DFT results

compound, space group, system, functional, remark, result
Ba2IrO4, "I4/mmm, no. 139", "Lu substituting for Ba, 1 in 10", DFT (r2SCAN), -, density of states within about 0.4 eV of the Fermi energy 0.425 states/eV per atom
Al3Hf2Zr2, "P6/mmm, no. 191", "Ta substituting for Zr, 1 in 12", MS-B86bl, doubtful: it includes the strain energy of another functional's geometry, energy of substitution 0.83 eV
InN2STi4, "P-6m2, no. 187", -, DFT-PBEsol, -, density of states within about 0.4 eV of the Fermi energy 0.482 states/eV per atom
ScSiTi, "P4/nmm, no. 129", -, PET-OMat-S (machine-learned potential), -, cell volume per atom 18.2 Å^3/atom
MgBeZn2O4, I-42m, -, SevenNet-l3i5 (machine-learned potential), -, ΔHf -2.03 eV atom⁻¹
ordered AuBr0.5I0.5, "P42cm, no. 101", -, TASK, -, electron effective mass 0.55 m0
BaMgAsF, -, "(100) film, about 11 Å thick (on the ordered crystal's own axes), with P for the outermost As", HLE16, -, conduction band minimum below the vacuum level 2.24 eV
Ag9Ga2Sn, "P4/mmm, no. 123", "Pd substituting for Ag (site 2 of 4), 1 in 18", LAK, doubtful, density of states within about 0.4 eV of the Fermi energy 0.325 states/eV per atom
Nb4Si3V, "C2/c, no. 15", "neutral Si monovacancy (next to 8 Nb and 2 V), 32-atom cell", hybrid DFT (HSE06), -, density of states within about 0.4 eV of the Fermi energy 0.450 states/eV per atom
Al3As2GaN2, "P1, no. 1", -, MACE-MPA-0 (machine-learned potential), doubtful: it relaxed to a cell whose proportions differ from the given one's by over 8%, cell volume per atom 15.9 Å^3/atom
Ga2Rh3V, "P4/mmm, no. 123", "(110) face, 4.0 Å film", HSE12s, doubtful: it includes the strain energy of another functional's geometry, surface energy γ 2.00 J/m^2
Br6PbRb4, "R-3c, no. 167", "Ga substituting for Pb, 1 in 4", DFT-PBEsol, -, energy of substitution 1.16 eV
ordered Hf0.8Ti0.2Zn, "P4/mmm, no. 123", -, DFT-PBEsol, -, bulk modulus K 127 GPa
tetragonal silver tantalate, -, "(100) face, 5.5 Å film", MACE-MPA-0+D3(BJ) (machine-learned potential), -, surface energy γ 1.04 J/m^2
Cd4MgTe6Zn, "P3m1, no. 156", "Sb substituting for Te (site 5 of 6), 4.17% Sb", DFT (r2SCAN), -, cell length a 4.551 Å; lattice constant c 22.64 Å; average bond length at the dopant site (4 nearest neighbors) 2.779 Å; ΔV_atom/V_atom -0.145 %
MgPdTi, "P4/nmm, no. 129", -, v2-sregTM, -, density of states within about 0.4 eV of the Fermi energy 0.614 states/eV per atom
Ge3Sc4, "I-43d, no. 220", -, PET-OMAD-S (machine-learned potential), -, ΔHf -0.89 eV atom⁻¹
Al2PZr6, "P-62m, no. 189", "(10-10) face, 19.5 Å film", DFT (LDA), doubtful: it includes the strain energy of another functional's geometry, surface energy γ 1.96 J/m^2
PuSi, Pnma, "Ge substituting for Si, 25% Ge", LDA (VWN), -, density of states within about 0.4 eV of the Fermi energy 2.920 states/eV per atom; spin polarization near EF 80.94 %; net spin magnetic moment per cell 22.7 Bohr magnetons; maximum spin magnetic moment on a single atom 4.985 Bohr magnetons
AgCr4Te8Zn, "F-43m, no. 216", -, hybrid DFT (HSE06), -, density of states within about 0.4 eV of the Fermi energy 0.221 states/eV per atom; spin polarization near EF 19.01 %; maximum spin magnetic moment on a single atom 3.390 Bohr magnetons
YRu2Ge2, I4/mmm, "(100) surface, 8.4 Å film", BEEF-vdW, -, calculated band gap 0.00 eV
Co5Fe2Pt, "R3m, no. 160", -, DFT-PBEsol, -, ΔHf 0.08 eV atom⁻¹
Al3Co2Cu, "P4/mmm, no. 123", "(110) face, 10.0 Å film", DFT-PBEsol, -, net magnetization 0.10 μB/atom
Ca4Bi2O, I4/mmm, "S substituting for Bi, 1 in 10", hybrid DFT (HSE06), -, calculated maximum bandgap in the neighbourhood of the Fermi energy 1.586 eV; calculated energy gap between occupied and unoccupied states 0.000 eV